Calculated properties

[r²SCAN] NbWMo6 [P4/mmm]: Im ε_inter at ħω = 3 eV = 23, Im ε_inter at ħω = 5 eV = 24
[r²SCAN] monoclinic MnCu2GeTe2S2 [C2, monoclinic]: B/G = 2.49, longitudinal sound velocity = 4.31 km/s, transverse elastic wave velocity vt = 2.20 km/s, vm = 2.47 km/s, θ_Debye = 258 K, minimal lattice thermal conductivity (k_min) = 0.60 W/(m K)
[r2SCAN shifted to the HSE06 gap] trigonal InAg2GdO4 [P-3m1, trigonal]: refractive index extrapolated to infinite wavelength = 2.15, high-frequency dielectric constant = 4.61, index of refraction at 589 nm = 2.24, long-wavelength refractive-index anisotropy = 0.077, optical birefringence at 589 nm = 0.100, absorption threshold for vertical transitions at α = 1 μm⁻¹ = 3.24 eV
[r²SCAN] monoclinic SrPtS2O8 [C2/m, monoclinic] (remark: elastically unstable): volumetric mass density = 4.54 g/cm³